Calculated properties

Formula & System & Functional & Remark & Bond dissociation energy D_0 [eV] \\
\hline
the gas-phase dissociation Ru(CO)3(NCMe) → Ru(CO)2(NCMe) + CO & NCMe: acetonitrile & ωB97M-V//ωB97X-D3(BJ) & not checked against measurements & 1.54 \\